We ran LDA on In2AlSb3 in C222 and found that its formation energy is -0.1 eV/atom. We ran PBE on CoCuAl<sub>2</sub> in Cmme (under biaxial strain of +3% in the (001) plane) and found that its mean density of states in a window of roughly ±0.2 eV centred on E<sub>F</sub> is 0.139 states/eV per atom.